Computed values

1. SrZn5 in P6/mmm, (11-21) surface: DFT (r2SCAN) work function φ 3.45 eV
2. PuSbTe in P4/nmm: Meep, on r2SCAN wire-grid polarizer extinction ratio at 365 nm 25.2 dB, wire grid polarizer transmission (365 nm) 66 %
3. CdBe4Te5 in I-4m2: r2SCAN+rVV10 total magnetic moment per atom 0.00 μB per atom
4. alpha-CuVO3: DFT (r2SCAN) r2SCAN-calculated ε_inf 12.49
5. CaNi2Si in P63/mmc: DFT (r2SCAN) total magnetic moment per atom 0.00 μB per atom
6. Zr5Sn3N in P63/mcm: the Boltzmann equation for a metal (r2SCAN, scaled by Ziman's formula, with PBEsol's spin-orbit correction) phonon contribution to the resistivity at 77 K from Ziman's formula with the r2SCAN functional and any spin-orbit coupling (SOC) correction 13.40 μΩ cm
7. SrZnGa in P63/mmc, (0001) surface: DFT (r2SCAN) work function φ 2.13 eV
8. Ag6(TeO6)(O2) in P-1: r2SCAN+rVV10 enthalpy of formation -0.41 eV/atom
9. BeSiSbP(010) slab in Cc: DFT (r2SCAN) surface energy 0.92 J m-2
10. BaLaMgRuO6 in I-4: DFT (r2SCAN) volume per atom 12.7 Å^3/atom
11. PtSeS in P3m1: DFT (r2SCAN) shear modulus 22 GPa, modulus of elasticity 54 GPa
12. Sc5PS4 in Immm: DFT (r2SCAN) total magnetic moment per atom 0.00 μB per atom